DFT results

Within r2SCAN+rVV10, Hf₄NbS₈Te₂ (No. 156) is found to have a unit-cell parameter a of 3.637 Å, a c-axis lattice parameter of 30.55 Å, a ρ of 6.258 g/cm3, a mean NN distance of 2.572 Å, a shortest Te nearest-neighbour distance of 2.826 Å and a first-shell Te bond distance (max.) of 2.865 Å.
Cd3AsCl3 (Pm) was studied in r2SCAN, where its unit-cell parameter a equals 7.025 Å, its cell length b equals 4.486 Å, its c-axis lattice parameter equals 7.030 Å, its ρ equals 3.938 g/cm3, its mean NN distance equals 2.551 Å and its conventional-cell β equals 99.26 degrees.